Simulation summary

Q: What does r2SCAN + Landauer transport give for the Σ11 (7 7 10)/(1 1 14)[1-10] asymmetric tilt grain boundary in bcc W (remark: this method missed its lab check; may not be converged)?
A: The specific resistance (resistance × area) is 1.73 fΩ m², the mean electron reflectance with the (7 7 10) grain as the incident side is 58.8 %, the mean electron reflectance with the (1 1 14) grain as the incident side is 60.8 % and the conductance per area from the Landauer formula is 0.3460 ×10¹⁵ S/m².

Task: estimate the PBEsol + Landauer transport result for the fcc Rh(111) / 7 atomic planes of N-terminated rock-salt TaN(111) / fcc Rh(111) junction (listed from the bottom up, matched at 4:3:4 surface cells, strained by up to 0.1%, each crystal's close-packed rows turned from the last one's by 30° then 30°, the two leads aligned) (remark: the same calculation in r2SCAN missed its lab check on sharp joins of pure metals; an idealized interface; a layer is distorted or partly rebuilt).
Answer: specific resistance (resistance × area) 15.7 fΩ m², mean electron reflection probability 97.2 % and conductance per area from the Landauer formula 0.06188 ×10¹⁵ S/m²

Task: estimate the LAK + Landauer transport result for the Al-terminated θ-CuAl2(110) / 3 atomic planes of N-terminated rock-salt TiN(111) / Al-terminated θ-CuAl2(110) junction (stack listed bottom to top, 7:19:7 surface unit cells, maximum strain 1.8%, twist between close-packed rows of successive crystals 10° then 10°) (remark: the same calculation in r2SCAN missed its lab check on sharp joins of pure metals; an idealized interface; a layer is distorted or partly rebuilt; may not be converged; a lower structure may exist).
Answer: specific resistance (resistance × area) 16.6 fΩ m², mean electron reflection probability 93.6 % and conductance per area from the Landauer formula 0.05653 ×10¹⁵ S/m²

Task: estimate the PBEsol + spin-orbit coupling + Landauer transport result for the Σ67 (337)[1-10] symmetric tilt grain boundary in rock-salt HfN (remark: the same calculation in r2SCAN missed its lab check on pure metals' clean boundaries).
Answer: specific resistance (resistance × area) 2.11 fΩ m², mean electron reflection probability 70.3 % and conductance per area from the Landauer formula 0.3328 ×10¹⁵ S/m²